Computed values

Within r²SCAN, Al1 As1 Ga1 Sb1(11-20) (space group R3m) (8.3 Å thick film) is found to have a mean distance to the nearest neighbour of 2.491 Å, a distance between the film's outermost nuclei of 7.175 Å and a shortest distance between two atoms of 2.430 Å. Al9 Au1 Pd5 (space group P31m) (middle dopant–dopant configuration) was studied in EAM (force field), where its interaction energy of the pair (negative for attraction) equals -0.007 eV. Within GGA-PBEsol, NaCl-type LuN(001) (9.4 Å thick film) is found to have a mean distance to the nearest neighbour of 2.268 Å, a distance between the film's outermost nuclei of 6.931 Å and a shortest distance between two atoms of 2.266 Å. Within PBE+D3, a neutral Mg self-interstitial in rock salt MgS (space group Fm-3m) (54-atom host supercell) (remark: doubtful) is found to have a net spin moment of the cell of 0.000 μB. Within GGA-PBE, a neutral W vacancy in Al1 C1 Ti1 W1 (space group P-3m1) (relative to the pure elements, supercell of 32 atoms) (remark: doubtful: it includes the strain energy of another functional's geometry) is found to have a formation energy of 0.6 eV. Within HSE, the (11-20) surface of MgZnSe2 (space group P3m1) (8.2 Å film) is found to have a computed band gap of 3.5 eV. O4 Si1 Ti1 (space group I-4m2) was studied in GGA-PBEsol (remark: doubtful), where its hole mass (harmonic mean over directions) equals 4.211 m_e. A 2D sheet of In2 Se1 Te1 (space group R3m) (2-layer-thick film) was studied in r²SCAN+D3(BJ), where its hole mass (harmonic mean over directions) equals 2.291 m_e. Within revTPSS, a neutral W self-interstitial in Mo1 Nb2 Se8 W1 (space group Pmm2) (24-atom host supercell) is found to have a density of states within about 0.4 eV of the Fermi level of 0.401 states/eV per atom. The (100) surface of InBi (space group P4/nmm) (9.8 Å film) was studied in GGA-PBEsol, where its mean distance to the nearest neighbour equals 3.114 Å, its distance between the film's outermost nuclei equals 7.235 Å and its shortest distance between two atoms equals 3.105 Å. Ge1 Ni2 Si1(100) (space group Pmn21) (10.2 Å thick film) was studied in WC, where its work function equals 4.7 eV. Within GGA-PBE, B4 Co1 Fe1 Mo4 (space group P4/m) is found to have a volume of 10 Å³ per atom.